Calculated properties

[rev-vdW-DF2] subsurface interstitial S under the Si-terminated C54-TiSi2(111) surface, axes a < b < c, 1.5 S atoms/nm², most stable site up to 2.15 Å deep (remark: the clean surface is partly reconstructed; a host atom moved far off its site; metastable, as a structure with a displaced host atom lies lower): lowest of the three S normal-mode frequencies in a rigid host = 229 cm^-1, frequency ν of the second stiffest of the three localized S modes with the host held fixed = 293 cm^-1, highest of the three vibrational frequencies of S (host atoms fixed) = 393 cm^-1